{"compound": "Ca3Zn2Si3", "space_group": "Cmcm", "method": "r²SCAN", "ħω_p (intraband, unscreened) [eV]": 2.50, "lowest principal unscreened plasma frequency [eV]": 1.58, "lowest plasmon energy [eV]": 13.58, "total solar absorptance of an opaque surface [%]": 54, "T_vis of a 10 nm film [%]": 25, "width of the photon-energy range with hyperbolic dispersion [eV]": 0.13}
{"compound": "KSrBi", "space_group": "Pnma", "method": "r2SCAN shifted to the HSE06 gap + spin-orbit coupling", "n (E ∥ a, λ = 589 nm)": 3.68, "nb(589 nm)": 3.64, "RI at 589 nm (along c)": 3.68}
{"compound": "Ca2Ir4GaGe3", "space_group": "P-4m2", "method": "r²SCAN", "number of electrons in occupied 5d states per Ir atom": 8.2, "centre of gravity of the occupied Ir 5d states with respect to the Fermi energy [eV]": -2.98, "number of electrons in occupied 4s states per Ga atom": 1.2, "centre of gravity of the occupied Ga 4s states with respect to the Fermi energy [eV]": -7.07, "number of electrons in occupied 4p states per Ga atom": 2.2, "centre of gravity of the occupied Ga 4p states with respect to the Fermi energy [eV]": -4.03}
{"compound": "Mn4Ni2GeSi", "space_group": "P-4m2", "method": "r²SCAN", "formation energy [eV atom⁻¹]": -0.3}
{"compound": "thallium arsenic selenide", "space_group": "R3m", "method": "r2SCAN+rVV10", "ab-plane hole mass [mₑ]": 1.2, "effective mass of holes in the c direction [mₑ]": 0.32}
{"compound": "LiPaF6", "space_group": "R-3", "method": "HSE06", "computed minimum direct energy gap [eV]": 6.69, "computed band gap with SOC [eV]": 6.43, "computed minimum direct band gap with spin-orbit coupling [eV]": 6.43}
{"compound": "CoNi2Pd6", "space_group": "Fmmm", "method": "r²SCAN", "electronic density of states at the Fermi level N(EF) [per eV per atom]": 0.79}
{"compound": "TlLaI", "space_group": "R-3m", "method": "HSE06", "computed energy gap [eV]": 0.5}
{"compound": "Ta2Nb3B6", "space_group": "Cmmm", "method": "r²SCAN", "ρλ product along the least favorable axis [×10⁻¹⁶ Ω m²]": 14.9}
{"compound": "BaSn4Bi", "space_group": "Immm", "method": "r²SCAN", "ρλ product along the least favorable axis [×10⁻¹⁶ Ω m²]": 30.5}
{"compound": "HfTa2Mn9", "space_group": "R-3m", "method": "r²SCAN", "formation energy [eV atom⁻¹]": 0.0}
{"compound": "ReRh2Pt2", "space_group": "I4/mmm", "method": "r²SCAN", "volume-normalised absorption cross-section of a small spherical particle in water over 400–700 nm [μm²/μm³]": 8.5, "volume-normalised absorption cross-section of a small spherical particle in water over 700–1350 nm [μm²/μm³]": 2.1}
{"compound": "LiTlAgCl5", "space_group": "C2/c", "method": "r2SCAN+rVV10", "principal EFG component Vzz at the Ag site [×10²¹ V/m²]": 6.51, "asymmetry parameter η of the Ag EFG tensor": 0.90}
{"compound": "La3Sb2Se", "space_group": "Immm", "method": "r2SCAN+rVV10", "number of electrons in occupied 5d states per La atom": 2.0, "number of electrons in occupied 4f states per La atom": 0.2, "centre of gravity of the occupied La 4f states with respect to the Fermi energy [eV]": -2.03, "number of electrons in occupied 5s states per Sb atom": 1.5, "centre of gravity of the occupied Sb 5s states with respect to the Fermi energy [eV]": -9.18, "number of electrons in occupied 5p states per Sb atom": 3.7}
{"compound": "Zr4AlSnN2", "space_group": "P-6m2", "method": "r²SCAN", "principal EFG component Vzz at the N site [×10²¹ V/m²]": -0.12, "asymmetry parameter η of the N EFG tensor": 0.00, "abs(CQ) for N [MHz]": 0.059, "N NQR frequency ν_NQR (highest line) [MHz]": 0.044}
{"compound": "YZrAu4Zn2", "space_group": "P4/mmm", "method": "r²SCAN", "ρλ product along the least favorable axis [×10⁻¹⁶ Ω m²]": 11.7}